PBE gives Y2In3BN6 (Cm) an electron effective mass m* of 0.16 m0.

LDA predicts that TeSO6 (R-3) (at 1.5 GPa) has a computed band gap Eg of 1.73 eV.

PBE+U predicts that Rb2MnCu3F10 (P-1) has a formation energy from the elements of -2.38 eV per atom.

BLYP gives Cu3Au-type Pt3In an average Fermi velocity of 3.578 10⁵ m/s, an isotropic shear modulus μ (Hill approximation) of 46.74 GPa, a Hill Young's modulus EH of 128.3 GPa, an elastic tensor component C11 of 210.8 GPa, an elastic tensor component C12 of 145.6 GPa and an elastic tensor component C44 of 59.53 GPa.